Calculated properties

P$_2$O$_3$ in P2$_1$/c, #14 was studied in r²SCAN+rVV10 shifted to the HSE06 gap, where its onset of direct absorption at 1 per μm equals 4.91 eV, its theoretical onset above band gap equals 0.15 eV, its onset of direct absorption at 10 per μm equals 5.14 eV, its direct absorption at 589 nm equals 0.00 per μm and its efficiency of an ideal solar cell 0.5 μm thick by direct absorption equals 0.0 %.

SrLaScO4 in I4mm was studied in DFT (r2SCAN), where its volume equals 14.6 Å³/atom.

CaBePu2N4 in Cmcm was studied in DFT (r2SCAN), where its quadrupole coupling size (Be) equals 0.924 MHz and its highest NQR line (Be) equals 0.473 MHz.

Within DFT (r2SCAN), Hf3Zn2Al in P4/mmm is found to have a plasma frequency of 3.75 eV, a rms Fermi velocity of 4.31 ×10⁵ m/s, a resistivity times mean free path of 15.9 ×10⁻¹⁶ Ω m², a lowest plasma frequency of 2.42 eV, a highest plasma frequency of 4.27 eV and a resistivity times mean free path along best axis of 12.2 ×10⁻¹⁶ Ω m².